First-principles data

Q: What does optPBE-vdW give for a neutral O interstitial in Cu2MnGeSe4 [I-42m] (32-atom cell, from the pure elements) (remark: doubtful: it includes the strain energy of another functional's geometry)?
A: The formation energy is -0.21 eV.

Q: What does MACE-MPA-0 (machine-learned potential) give for a Laᵢ[0] center in orthorhombic La₂OS₂ [Ibam, no. 72] (30-atom cell, from the pure elements)?
A: The formation energy is 3.13 eV.

Task: estimate the PBEsol result for a V_{As}[0] center (site 4 of 8) in rhombohedral ordered In₀.₈₇₅Al₀.₁₂₅As [R3m, no. 160] (48-atom cell, from the pure elements) (remark: doubtful).
Answer: formation energy 2.37 eV

Task: estimate the r2SCAN result for a V_{Ta}[0] center in tetragonal Ru₄TaTi₃ [P4/mmm, no. 123] (32-atom cell, from the pure elements).
Answer: formation energy 1.99 eV

Task: estimate the r²SCAN+SOC result for a Te_{Se}[0] center in tetragonal Cd₄SSeTe₂ [P-4m2, no. 115] (32-atom cell, from the pure elements) (remark: doubtful: it includes the strain energy of another functional's geometry).
Answer: formation energy 0.41 eV

Q: What does WC give for a Hᵢ[0] center in tetragonal La₃Si₂N₃O₄ [I-4m2, no. 119] (48-atom cell, from the pure elements) (remark: doubtful: it includes the strain energy of another functional's geometry)?
A: The formation energy is 1.20 eV.

Task: estimate the SevenNet-l3i5+D3(BJ) (machine-learned potential) result for an As_{Sb}[0] center (site 3 of 3) in triclinic AlGa₆As₄Sb₃ [P1, no. 1] (28-atom cell, from the pure elements).
Answer: formation energy -0.45 eV

Q: What does HSE06 give for a V_{Zr}[0] center (site 1 of 2) in orthorhombic Zr₃N₂ [Immm, no. 71] (35-atom cell, Zr-rich) (remark: doubtful: it includes the strain energy of another functional's geometry)?
A: The formation energy is 4.01 eV.